First-principles data

Within DFT (r2SCAN), V on Si's site at the Si core of the basal 90° Shockley partial in SiC (P63mc) (4H polytype, Burgers vector 1/3⟨1-100⟩, line along ⟨11-20⟩, glide plane (0001), core structure: glide set, with the single-period reconstruction, one defect per 12.3 Å of line) (remark: not checked against measurements) is found to have a transition level above the bulk valence band (+1/0, at the core) of 0.80 eV, a transition level above the bulk valence band (0/-1, at the core) of 1.74 eV, a transition level above the bulk valence band (+1/0, in the bulk) of 0.98 eV and a transition level above the bulk valence band (0/-1, in the bulk) of 1.76 eV. Within r2SCAN on HSE06 geometries, Pt on Ti's site in tetragonal SrTiO3 (I4/mcm) (charge -1, spin 1/2, about C1 symmetry, nucleus: Ti with 6 O at 1.81 to 2.06 Å, 3.94 Å from the atom with the most spin) (remark: some of the distortion may be the host's own) is found to have a net spin on the atom (in its Voronoi cell) of 0.060 electrons. Within r2SCAN on r2SCAN+rVV10 geometries, the reaction Zr-O + HBr → Zr-Br + H-O of one molecule with one Zr-O bond in Zr2Al2O7 with an amorphous structure (lowest found in a search over such bonds) (remark: the same calculation in r2SCAN+rVV10 missed its lab check on reaction energies; a learned potential made the glass; the search is unsure in glasses with a metal; the attacked bond doesn't fully break) is found to have a reaction energy (from the free gas and the empty glass, negative if favourable) of 0.22 eV. An O atom (of a hydroxyl; neighbours Zn at 2.01 Å (which has 4 O), Zn at 2.14 Å (4 O), In at 2.49 Å (6 O); H at 0.976 Å; 0.98 Å from the defect) at interstitial H (charge +1; as a hydroxyl; nearest metals Zn at 2.4 Å, Zn at 2.4 Å, Zn at 2.6 Å, Zn at 2.6 Å and In at 2.7 Å) in amorphous indium zinc oxide with an atomic In:Zn ratio of 1:5 (1 eV broadening, energy scale calibrated to ZnO's measured peak) was studied in r2SCAN with a full core hole (remark: such values missed their lab check; a learned potential made the glass), where its onset of the O K-edge absorption (where the cross-section reaches 0.25 Mb) equals 533.53 eV, its centroid of the O K-edge absorption (over 528 to 548 eV) equals 538.80 eV, its peak energy of the O K-edge absorption (1st of 2 peaks) equals 535.5 eV and its peak energy of the O K-edge absorption (2nd of 2 peaks) equals 544.8 eV. a single Mn atom adsorbed on Pt(111) at a biaxial strain of −3% was studied in DFT (PBEsol) (remark: the same calculation in r2SCAN+rVV10 missed its lab check on metal adatoms), where its adsorption energy from the free atom (negative if bound) equals -4.277 eV. oxygen vacancy near the a-Y2O3/a-SiO2 interface (1.3 Å into the amorphous Y2O3 from interface 1, total charge 0, reaction: among the atoms of the O vacancy + H2, a step that breaks Y-O, Y-H, Y-O and Y-H and forms Y-H, Y-O, Y-H and Y-H) was studied in DFT (r2SCAN) (remark: one path at one site in one model; an end point may not be fully relaxed; the path dips below its end; not checked against measurements), where its energy of the final state relative to the neutral site alone and H2 in the gas equals -1.83 eV. a normal Si-Si linkage near the interface of Si-lattice-matched strained Si0.5Ge0.5(001) with SiO2 (1.6 Å into the Si0.5Ge0.5 from interface 1, total charge 0, reaction: Si-Si + NH3 → Si-NH2 + H-Si) was studied in hybrid DFT (HSE06) (remark: one path at one site in one model; the bonds that change differ from those named; an end point may not be fully relaxed; not checked against measurements), where its reverse barrier equals 1.69 eV. The reaction O-ZrI3* + H2O → O-ZrI2(OH)* + HI (co-reactant's ligand exchange; following O-H* + ZrI4 → O-ZrI3* + HI; the grafted Zr is bonded to one O and one OH of the surface) on (101) surface of α-cristobalite SiO2 with 4.9 Q³ silanols per nm² (1.63 nm² cell) was studied in transition-state theory on r2SCAN+rVV10 (remark: this method missed its lab check on barriers), where its log10 of the rate of crossing the barrier in s⁻¹ (from the gas at 1 Torr, per free site, 300 °C) equals 2.9, its log10 of the rate of crossing the barrier in s⁻¹ (from the gas at 1 Torr, per free site, 400 °C) equals 2.7, its log10 of the rate constant of crossing the barrier in s⁻¹ (from the adsorbed state, 100 °C) equals 0.5, its log10 of the rate constant of crossing the barrier in s⁻¹ (from the adsorbed state, 200 °C) equals 3.0, its log10 of the rate constant of crossing the barrier in s⁻¹ (from the adsorbed state, 300 °C) equals 4.7 and its log10 of the rate constant of crossing the barrier in s⁻¹ (from the adsorbed state, 400 °C) equals 5.8. Within r2SCAN on HSE06 geometries, a La-on-Zr substitution neighboring a Ti-on-Hf substitution in hafnium zirconate (Pc) (polar orthorhombic phase, Hf and Zr in alternate (001) planes, charge 0, spin 1/2, about C1 symmetry) (remark: a lower, rearranged state exists) is found to have a net spin on all the Hf atoms of 0.00 electrons, a net spin on all the La atoms of 0.02 electrons, a net spin on all the O atoms of 1.03 electrons, a net spin on all the Ti atoms of -0.02 electrons and a net spin on all the Zr atoms of -0.02 electrons. A Cl-on-As substitution in zinc-blende gallium monoarsenide (F-43m) (charge 0, C2v symmetry, atom: the defect's Cl, with 4 Ga as neighbours) was studied in HSE06 at r2SCAN's lattice, where its single-atom (Einstein) wavenumber (stiffest axis, with all other atoms held, 64-site cell, one k-point) equals 209 cm-1. Within PBEsol on r2SCAN geometries, an added Ni atom in a-LaAlO3 (charge +2, Fermi level at mid-gap, mean over cells' lowest sites) (remark: not checked against measurements; a learned potential made the glass; this method may prefer other sites) is found to have a solution energy (against bulk Ni) of 1.62 eV and a solution energy (against a free Ni atom) of -3.84 eV. Within PBEsol ΔSCF on r2SCAN+rVV10 geometries, an N atom (in C12H29N3Ta; bonded to 2 C and Ta, and to Ti of the surface) of the adsorbed product of the step Ta(NtBu)(NEt2)3 → Ta(NtBu)(NEt2)2* + NEt2* on bare TiN(100) (coverage 0.86 per nm²) (remark: not checked against measurements; the product may have lower forms; the hole is probably overscreened in this small cell) is found to have a core-level N 1s binding-energy shift (relative to N bonded to 2 C and Ta in gaseous Ta(NtBu)(NEt2)3, after adding the adsorbate-free surface's work function) of -0.83 eV. Within DFT (r2SCAN), W on Hf's site near the interface of amorphous HfO2 on amorphous SiO2 (0.3 Å into the amorphous HfO2 from interface 2, at a site bonded to 7 O) (remark: one site in one model; the same calculation in HSE06 missed its lab check) is found to have a transition level above valence band of amorphous HfO2 (0/-1) of 3.33 eV. pentamolybdenum trisilicide (I4/mcm) (W5Si3-type structure, in shear on (110) along [1-11], other stresses relaxed) was studied in DFT (r2SCAN), where its shear modulus (at small strain) equals 135 GPa. Within hybrid DFT (HSE06), interstitial H near the interface of Si3N4 on Si(111) (2.4 Å into the Si from interface 2, bonded to 1 Si at charge +1, bonded to 1 Si at charge -1) (remark: one site in one model; a metastable level; this method missed its lab check; includes rebonding) is found to have a vertical level above valence band of Si (charge -1 to 0) of 0.37 eV, a relaxation energy after the vertical transition (charge -1 to 0) of 0.64 eV and a mass-weighted displacement ΔQ between the charge states (0/-1) of 5.5 amu^½ Å. the O*-assisted conversion of Ir(acac)2* to Ir(CH3C(O)CHC(CH2)O)(acac)* + OH* on Ir(100) (acac: acetylacetonate) was studied in r2SCAN+rVV10//rev-vdW-DF2 (remark: the same calculation in rev-vdW-DF2 missed its lab check; the barrier may be too low, as DFT didn't follow the whole path; the barrier may be far too high, as the path may not begin at the reactant's lowest pose), where its activation barrier from the separately adsorbed reactants equals 1.30 eV.